Simulation summary

* amorphous In-Ga-Zn-O (In:Ga:Zn = 10:1:1), O atom (bonded to 2 In and 1 Zn; to 3 In and 1 Zn without the defect; 3.59 Å from the defect) at interstitial H (charge -1; as a hydroxyl; nearest metals In at 2.5 Å, In at 2.6 Å, In at 2.7 Å, In at 2.7 Å and In at 3.0 Å): HSE06 on r²SCAN geometries (remark: such values missed their lab check; a learned potential made the glass; it may ionize in a larger cell; metals trap two of the electrons, and in HSE06 such forms are almost never as stable as charge +1; includes a lasting rearrangement of the glass) nuclear quadrupole coupling constant C_Q of ¹⁷O 1.80 MHz
* amorphous In-Ga-Zn oxide (In:Ga:Zn = 2:1:2), O atom (bonded to 2 In, 1 Ga and 1 Zn at 2.02 to 2.16 Å), defect-free, quenched sample 6: HSE06 on r²SCAN geometries (remark: such values missed their lab check; a learned potential made the glass; the sign means little, as η is near 1) nuclear quadrupole coupling constant C_Q of ¹⁷O 2.32 MHz
* amorphous In-Ga-Zn-O (In:Ga:Zn = 3:1:2), O atom (bonded to 2 In, 1 Ga and 1 Zn; 2.71 Å from the defect) at an O vacancy with one H 2.3 Å away (charge -1; as H on metal; the missing O was bonded to 3 In and 1 Ga; the metals nearest to the vacant site are Ga at 1.8 Å, In at 2.1 Å, In at 2.3 Å, In at 2.7 Å and Zn at 3.0 Å): r²SCAN (remark: such values missed their lab check; a learned potential made the glass; the structure isn't a minimum in HSE06; it may ionize in a larger cell; metals trap two of the electrons, and in HSE06 such forms are almost never as stable as charge +1; the sign means little, as η is near 1) nuclear quadrupole coupling constant C_Q of ¹⁷O 3.80 MHz, quadrupole asymmetry parameter η 0.95
* amorphous gallium zinc oxide with an atomic Ga:Zn ratio of 1:5, O atom (bonded to 1 Ga and 2 Zn at 1.86 to 1.95 Å), no defects, quench #6: HSE06 on r²SCAN geometries (remark: such values missed their lab check; a learned potential made the glass) nuclear quadrupole coupling constant C_Q of ¹⁷O 4.67 MHz
* amorphous In2O3, O atom (bonded to 3 In; 3.68 Å from the defect) at interstitial H (charge -1; as a hydroxyl; nearest metals In at 2.6 Å, In at 2.7 Å, In at 2.7 Å, In at 2.9 Å and In at 3.5 Å): r²SCAN (remark: such values missed their lab check; a learned potential made the glass; it may ionize in a larger cell; metals trap two of the electrons, and in HSE06 such forms are almost never as stable as charge +1; includes a lasting rearrangement of the glass) nuclear quadrupole coupling constant C_Q of ¹⁷O 5.02 MHz, quadrupole asymmetry parameter η 0.38
* amorphous In-Ga-Zn oxide (In:Ga:Zn = 5:1:6), O atom (bonded to 1 In, 1 Ga and 1 Zn; 3.05 Å from the defect) at an O vacancy (charge 0; the missing O was bonded to 2 In and 1 Ga; nearest metals In at 1.6 Å, Ga at 1.7 Å, In at 2.4 Å, Zn at 3.3 Å and In at 3.6 Å): r²SCAN (remark: such values missed their lab check; a learned potential made the glass; it may ionize in a larger cell) nuclear quadrupole coupling constant C_Q of ¹⁷O 4.31 MHz, quadrupole asymmetry parameter η 0.65
* amorphous gallium zinc oxide with an atomic Ga:Zn ratio of 1:2, O atom (bonded to 1 Ga and 2 Zn; 3.45 Å from the defect) at an O vacancy with one H 2.1 Å away (charge +1; as H on metal; the missing O was bonded to 3 Ga; the metals nearest to the vacant site are Ga at 1.9 Å, Ga at 2.2 Å, Ga at 2.4 Å, Zn at 2.6 Å and Zn at 2.7 Å): LAK on r²SCAN geometries (remark: such values missed their lab check; a learned potential made the glass) nuclear quadrupole coupling constant C_Q of ¹⁷O 4.75 MHz
* amorphous In-Ga-Zn-O (In:Ga:Zn = 4:1:1), O atom (bonded to 4 In and 1 Zn; 3.10 Å from the defect) at an O vacancy (charge 0; the missing O was bonded to 4 In; nearest metals In at 1.9 Å, In at 2.2 Å, In at 2.3 Å, In at 2.7 Å and In at 3.9 Å): HSE06 on r²SCAN geometries (remark: such values missed their lab check; a learned potential made the glass) nuclear quadrupole coupling constant C_Q of ¹⁷O -1.09 MHz
* amorphous gallium zinc oxide with an atomic Ga:Zn ratio of 1:1, O atom (bonded to 2 Ga and 1 Zn; 3.12 Å from the defect) at an O vacancy with one H 2.2 Å away (charge -1; as H on metal; the missing O was bonded to 1 Ga and 3 Zn; the metals nearest to the vacant site are Ga at 1.5 Å, Zn at 1.7 Å, Zn at 1.8 Å, Zn at 2.0 Å and Ga at 3.3 Å): r²SCAN (remark: such values missed their lab check; a learned potential made the glass; metals trap two of the electrons) nuclear quadrupole coupling constant C_Q of ¹⁷O 6.11 MHz, quadrupole asymmetry parameter η 0.68
* amorphous In-Ga-Zn-O (In:Ga:Zn = 1:3:2), O atom (bonded to 1 In and 2 Ga; 2.84 Å from the defect) at an O vacancy holding one H (charge +1; as H on metal; the missing O was bonded to 2 Ga and 2 Zn; nearest metals Zn at 1.7 Å, Ga at 1.9 Å, Ga at 2.3 Å, Zn at 2.4 Å and Ga at 3.4 Å): r²SCAN (remark: such values missed their lab check; a learned potential made the glass) nuclear quadrupole coupling constant C_Q of ¹⁷O 5.06 MHz, quadrupole asymmetry parameter η 0.57
* amorphous indium gallium oxide with an atomic In:Ga ratio of 2:1, O atom (bonded to 3 In; 3.10 Å from the defect) at an O vacancy holding one H (charge +1; as H on metal; the missing O was bonded to 1 In and 2 Ga; nearest metals Ga at 1.9 Å, Ga at 2.5 Å, In at 2.6 Å, In at 2.9 Å and Ga at 3.6 Å): LAK on r²SCAN geometries (remark: such values missed their lab check; a learned potential made the glass) nuclear quadrupole coupling constant C_Q of ¹⁷O 5.18 MHz
* amorphous In-Ga-Zn oxide (In:Ga:Zn = 1:2:1), O atom (bonded to 2 In and 2 Ga at 1.89 to 2.34 Å), defect-free, quenched sample 6: r²SCAN (remark: such values missed their lab check; a learned potential made the glass) nuclear quadrupole coupling constant C_Q of ¹⁷O -2.75 MHz, quadrupole asymmetry parameter η 0.55
* amorphous In-Ga-Zn-O (In:Ga:Zn = 3:1:1), O atom (bonded to 3 In and 1 Ga; 3.02 Å from the defect) at interstitial H (charge -1; as a hydroxyl; nearest metals Ga at 2.5 Å, In at 2.6 Å, In at 2.6 Å, Ga at 2.6 Å and In at 3.1 Å): HSE06 on r²SCAN geometries (remark: such values missed their lab check; a learned potential made the glass; metals trap two of the electrons, and in HSE06 such forms are almost never as stable as charge +1; the sign means little, as η is near 1) nuclear quadrupole coupling constant C_Q of ¹⁷O -3.57 MHz
* amorphous In-Ga-Zn-O (In:Ga:Zn = 3:2:1), O atom (bonded to 2 In and 1 Zn at 1.93 to 2.14 Å), no defects, quench #8: r²SCAN (remark: such values missed their lab check; a learned potential made the glass) nuclear quadrupole coupling constant C_Q of ¹⁷O 3.91 MHz, quadrupole asymmetry parameter η 0.69
* amorphous In-Ga-Zn-O (In:Ga:Zn = 1:1:2), O atom (bonded to 3 In and 1 Zn at 1.90 to 2.52 Å), no defects, quench #8: HSE06 on r²SCAN geometries (remark: such values missed their lab check; a learned potential made the glass) nuclear quadrupole coupling constant C_Q of ¹⁷O -2.27 MHz
* amorphous In-Ga-Zn-O (In:Ga:Zn = 2:1:3), O atom (bonded to 2 In and 2 Zn; 3.57 Å from the defect) at an O vacancy (charge 0; the missing O was bonded to 3 In; nearest metals In at 1.9 Å, In at 2.0 Å, In at 2.6 Å, Ga at 2.7 Å and Ga at 3.2 Å): LAK on r²SCAN geometries (remark: such values missed their lab check; a learned potential made the glass) nuclear quadrupole coupling constant C_Q of ¹⁷O -1.67 MHz